crystal; space group; system; method; result
Ca2PdAl3; P63/mmc; (10-11) surface, ending in half a plane of Pd over Al; r2SCAN; WF 3.06 eV
magnesium beryllium telluride MgBe2Te3; Cc; substitutional aluminum on the beryllium site, on the 4a site, fractional coordinates 0.5, 0.24, 0.99; r2SCAN+rVV10 with HSE06 band edges; "N_unpaired (q = +1) 0.00; N_unpaired (q = 0) 1; N_unpaired (q = -1) 0.00"